First-principles data

With DFT-PBEsol, we obtain for RhIrBaB2(100) (space group I-4m2, #119) (thickness t = 5.8 Å) an electron work function of 3.90 eV.